Computed values

Ir2RhW (Amm2, No. 38), Co_Ir defect (site 2 of 3), sublattice concentration 1/16 / hybrid DFT (HSE06) / density of states within about 0.4 eV of the Fermi energy: 0.482 states/eV per atom